HSE06 ΔSCF on r2SCAN geometries gives an In atom (with a share of the trapped electrons; neighbours O at 2.13, 2.29 and 2.50 Å; nearest metal Zn at 3.02 Å; 3.78 Å from the defect) at interstitial H (charge -1; as a hydroxyl; nearest metals Zn at 2.5 Å, In at 2.7 Å, In at 2.9 Å, Zn at 3.0 Å and In at 3.4 Å) in reduced-density amorphous InGaZnO$_4$ (ρ = 5.24 g cm⁻³) (remark: not checked against measurements; a learned potential made the glass; the structure isn't a minimum in HSE06; it may ionize in a larger cell; metals trap two of the electrons, and in HSE06 such forms are almost never as stable as charge +1; without the cell's charged background, about 0.2 eV higher per unit of positive charge) a core-level In 3d binding-energy shift (relative to its element's mean in the defect-free film) of -1.45 eV.
LAK ΔSCF on r2SCAN geometries gives an In atom (with a share of the trapped electrons; neighbours O at 2.17, 2.18, 2.20 and 2.25 Å; nearest metal Ga at 2.64 Å; 2.79 Å from the defect) at interstitial H (charge -1; as a hydroxyl; nearest metals Ga at 2.7 Å, In at 2.7 Å, In at 2.8 Å, In at 2.9 Å and In at 3.1 Å) in amorphous In-Ga-Zn oxide (In:Ga:Zn = 2:2:1) (remark: not checked against measurements; a learned potential made the glass; metals trap two of the electrons, and in HSE06 such forms are almost never as stable as charge +1; without the cell's charged background, about 0.2 eV higher per unit of positive charge) a core-level In 3d binding-energy shift (relative to its element's mean in the defect-free film) of -0.54 eV.
r2SCAN ΔSCF predicts that a metal with a share of the trapped electrons at an O vacancy holding one H (charge -1; with two electrons trapped on metals) in In-Zn-O in the amorphous phase (In:Zn at. ratio 2:1) (remark: not checked against measurements; a learned potential made the glass; without the cell's charged background, about 0.2 eV higher per unit of positive charge; most sites may ionize in a larger cell; some sites aren't minima in HSE06; most sites include a lasting rearrangement of the glass; most sites are probably less stable than at charge +1) has a core-level In 3d binding-energy shift (relative to its element's mean in the defect-free film, mean over 4 sites where that is In) of -0.33 eV, a core-level In 3d binding-energy shift (relative to its element's mean in the defect-free film, lowest of 4 sites where that is In) of -0.43 eV and a core-level In 3d binding-energy shift (relative to its element's mean in the defect-free film, highest of 4 sites where that is In) of -0.20 eV.
LAK ΔSCF on r2SCAN geometries gives an In atom (with a share of the trapped electrons; neighbours O at 2.14, 2.22, 2.23, 2.25 and 2.32 Å; nearest metal In at 2.94 Å; 2.48 Å from the defect) at interstitial H (charge -1; as a hydroxyl; nearest metals In at 2.5 Å, In at 2.5 Å, In at 2.6 Å, In at 2.8 Å and In at 2.8 Å) in amorphous In$_2$O$_3$ (a-In$_2$O$_3$) (remark: not checked against measurements; a learned potential made the glass; it may ionize in a larger cell; metals trap two of the electrons, and in HSE06 such forms are almost never as stable as charge +1; includes a lasting rearrangement of the glass; without the cell's charged background, about 0.2 eV higher per unit of positive charge) a core-level In 3d binding-energy shift (relative to its element's mean in the defect-free film) of -0.71 eV.
r2SCAN ΔSCF gives an In atom (with a share of the trapped electrons; neighbours O at 2.10, 2.17, 2.38 and 2.42 Å; nearest metal In at 2.81 Å; 3.99 Å from the defect) at interstitial H (charge -1; as a hydroxyl; nearest metals Zn at 2.3 Å, Zn at 2.4 Å, Ga at 2.5 Å, In at 2.7 Å and In at 3.0 Å) in a-In–Ga–Zn–O with cation ratio In:Ga:Zn = 1:2:1 (remark: not checked against measurements; a learned potential made the glass; metals trap two of the electrons, and in HSE06 such forms are almost never as stable as charge +1; without the cell's charged background, about 0.2 eV higher per unit of positive charge) a core-level In 3d binding-energy shift (relative to its element's mean in the defect-free film) of -0.45 eV.
HSE06 ΔSCF on r2SCAN geometries gives an In atom (with a share of the trapped electrons; neighbours O at 2.05, 2.25 and 2.35 Å; H at 2.23 Å; nearest metal In at 2.91 Å; 1.71 Å from the defect) at an O vacancy holding one H (charge -1; as H on metal; the missing O was bonded to 3 In and 1 Ga; nearest metals In at 1.7 Å, Ga at 2.2 Å, In at 2.2 Å, Ga at 2.5 Å and Ga at 3.5 Å) in In-Ga-O in the amorphous phase (In:Ga at. ratio 2:1) (remark: not checked against measurements; a learned potential made the glass; metals trap two of the electrons, and in HSE06 such forms are almost never as stable as charge +1; without the cell's charged background, about 0.2 eV higher per unit of positive charge) a core-level In 3d binding-energy shift (relative to its element's mean in the defect-free film) of -0.12 eV.
HSE06 ΔSCF on r2SCAN geometries gives an In atom (with a share of the trapped electrons; neighbours O at 2.16, 2.17 and 2.38 Å; nearest metal Zn at 2.71 Å; 5.19 Å from the defect) at interstitial H (charge -1; as a hydroxyl; nearest metals In at 2.5 Å, In at 2.7 Å, Zn at 2.8 Å, Zn at 2.8 Å and In at 2.9 Å) in a-In–Ga–Zn–O with cation ratio In:Ga:Zn = 2:1:1 (remark: not checked against measurements; a learned potential made the glass; the structure isn't a minimum in HSE06; metals trap two of the electrons, and in HSE06 such forms are almost never as stable as charge +1; includes a lasting rearrangement of the glass; without the cell's charged background, about 0.2 eV higher per unit of positive charge) a core-level In 3d binding-energy shift (relative to its element's mean in the defect-free film) of -0.37 eV.
r2SCAN ΔSCF gives Hf on the Ga site in CuAu-I ordered InGaAs$_2$ (P$\bar{4}$m2, #115) (In and Ga in alternate (001) planes (the real alloy is mostly random), charge +1, atom: In with 4 As at 2.62 to 2.66 Å, 4.2 Å from the defect) (remark: such values missed their lab check, which had only other elements; one k-point can split like atoms by about 0.3 eV) a core-level In 3d binding-energy shift (relative to the perfect crystal) of 0.26 eV, an initial-state part of the In 3d shift (relative to the perfect crystal) of 0.26 eV and a final-state (screening) part of the In 3d shift (relative to the perfect crystal) of 0.00 eV.
LAK ΔSCF on r2SCAN geometries gives an In atom (neighbours O at 2.07, 2.11, 2.13, 2.19 and 2.27 Å; nearest metal In at 3.13 Å; 3.12 Å from the defect) at interstitial H (charge +1; as a hydroxyl; nearest metals In at 2.7 Å, In at 2.8 Å, In at 2.9 Å, In at 3.0 Å and In at 3.1 Å) in a-In–Ga–Zn–O with cation ratio In:Ga:Zn = 4:1:1 (remark: not checked against measurements; a learned potential made the glass; includes a lasting rearrangement of the glass; without the cell's charged background, about 0.2 eV higher per unit of positive charge) a core-level In 3d binding-energy shift (relative to its element's mean in the defect-free film) of -0.39 eV.
HSE06 ΔSCF on r2SCAN geometries gives an In atom (with a share of the trapped electrons; neighbours O at 2.13, 2.25, 2.26 and 2.40 Å; nearest metal In at 2.89 Å; 1.94 Å from the defect) at an O vacancy holding one H (charge -1; as H on metal; the missing O was bonded to 3 In; nearest metals In at 1.9 Å, In at 2.0 Å, In at 2.4 Å, In at 2.7 Å and Zn at 4.0 Å) in In-Zn-O in the amorphous phase (In:Zn at. ratio 5:1) (remark: not checked against measurements; a learned potential made the glass; the structure isn't a minimum in HSE06; it may ionize in a larger cell; metals trap two of the electrons, and in HSE06 such forms are almost never as stable as charge +1; without the cell's charged background, about 0.2 eV higher per unit of positive charge) a core-level In 3d binding-energy shift (relative to its element's mean in the defect-free film) of -0.47 eV.
HSE06 ΔSCF on r2SCAN geometries gives an In atom (with a share of the trapped electrons; neighbours O at 2.18, 2.21, 2.27, 2.29 and 2.33 Å; nearest metal In at 2.88 Å; 3.69 Å from the defect) at interstitial H (charge -1; as a hydroxyl; nearest metals Zn at 2.3 Å, Zn at 2.5 Å, In at 2.8 Å, In at 2.8 Å and Zn at 2.9 Å) in a-In–Ga–Zn–O with cation ratio In:Ga:Zn = 3:1:2 (remark: not checked against measurements; a learned potential made the glass; it may ionize in a larger cell; metals trap two of the electrons, and in HSE06 such forms are almost never as stable as charge +1; without the cell's charged background, about 0.2 eV higher per unit of positive charge) a core-level In 3d binding-energy shift (relative to its element's mean in the defect-free film) of -0.83 eV.
r2SCAN ΔSCF gives the In-H pair ($\mathrm{In_{Sn}}$–$\mathrm{H_{i}}$) in rutile SnO$_2$ (P4$_2$/mnm, #136) (charge 0, atom: In with 6 O at 2.09 to 2.29 Å, part of the defect) (remark: such values missed their lab check, which had only other elements) a core-level In 3d binding-energy shift (relative to In on Sn's site at charge -1) of 0.65 eV, an initial-state part of the In 3d shift (relative to In on Sn's site at charge -1) of 0.66 eV and a final-state (screening) part of the In 3d shift (relative to In on Sn's site at charge -1) of -0.01 eV.